Simulation summary

We ran HSE06 on WCo3 (Pm-3n) (moments aligned ferromagnetically) (remark: doubtful: it includes the strain energy of another functional's geometry) and found that its heat of formation is 0.3 eV atom⁻¹. We ran r2SCAN on SrPtNi4 (P-6m2) and found that its heat of formation is -0.1 eV atom⁻¹.